Simulation summary

Within DFT-r2SCAN, Sr5C2Te [Cmmm] is found to have a ΔH_f of -0.11 eV/atom. trigonal strontium aluminum sulfide Sr₂AlS₃ [#162] was studied in DFT-r2SCAN, where its ΔH_f equals -1.92 eV/atom. TiWO5 [P21/c] (no spin) was studied in r2SCAN+rVV10, where its ΔH_f equals -2.76 eV/atom. Within r2SCAN+rVV10, orthorhombic In₂Se₅Si [#58] is found to have a ΔH_f of -0.59 eV/atom. tetragonal FO₈PV₄ [#85] was studied in r2SCAN+U, where its ΔH_f equals -2.54 eV/atom. rhombohedral yttrium cobalt hafnium nitride YCoHfN₃ [#160] was studied in r2SCANh, where its ΔH_f equals -1.38 eV/atom. Within DFT-r2SCAN, CsK2Si2NH4F20 [P21] is found to have a ΔH_f of -2.35 eV/atom. monoclinic scandium gold phosphide Sc₂Au₃P₄ [#14] was studied in r2SCAN+rVV10, where its ΔH_f equals -0.71 eV/atom. orthorhombic NSe₄SrV₃ [#59] was studied in r2SCAN+rVV10, where its ΔH_f equals -1.32 eV/atom. CoInF7 [Imm2] was studied in r2SCAN+U+rVV10, where its ΔH_f equals -2.15 eV/atom. Within r2SCAN+U, CuO [R-3c] is found to have a ΔH_f of -0.75 eV/atom. When CuO (C2/c) is measured, the formation enthalpy is -162 kJ/mol (single crystal, 298.15 K). Within DFT-r2SCAN, triclinic N₄P₂SSi [#2] is found to have a ΔH_f of -0.60 eV/atom. monoclinic C₃CrO₆ [#15] was studied in r2SCAN+U+rVV10, where its ΔH_f equals -1.46 eV/atom. Within DFT-r2SCAN, tetragonal Zr-Ta-Mn compound Zr₄Ta₁₇Mn₁₆ [#139] is found to have a ΔH_f of -0.10 eV/atom. Within DFT-r2SCAN, monoclinic Dy₂GeO₆Pd [#15] is found to have a ΔH_f of -2.63 eV/atom. Within LAK, rhombohedral sodium aluminum silicide Na₄Al₄Si₁₉ [#161] (spin-unpolarized) is found to have a ΔH_f of 0.03 eV/atom. monoclinic C₃FLi₃Mn₂O₉ [#9] was studied in r2SCAN+U, where its ΔH_f equals -2.03 eV/atom. Within DFT-r2SCAN, orthorhombic Mn-Co-Ga compound MnCo₂Ga₄ [#65] is found to have a ΔH_f of -0.20 eV/atom. Within DFT-r2SCAN, Y2CoTi2N5 [C2/m] is found to have a ΔH_f of -1.47 eV/atom. Within r2SCAN+rVV10, Mo3O4F4 [P3m1] is found to have a ΔH_f of -2.33 eV/atom. Within DFT-r2SCAN, Sr5GeAs2 [Cmc21] (no spin) is found to have a ΔH_f of -1.06 eV/atom. Within DFT-r2SCAN, monoclinic strontium cobalt palladium silicide Sr₂CoPd₂Si [#12] is found to have a ΔH_f of -0.38 eV/atom. Within r2SCAN+U, inverse spinel Co₂MnO₄ [#74] is found to have a ΔH_f of -1.54 eV/atom. orthorhombic yttrium scandium telluride YScTe₃ [#62] was studied in r2SCAN+rVV10, where its ΔH_f equals -1.54 eV/atom.